Calculated properties

We ran r2SCAN+rVV10 on orthorhombic NaTbZnSe3 (Cmcm, No. 63) and found that its density is 5.46 g/cm³ and its energy above competing phases is 72 meV/atom.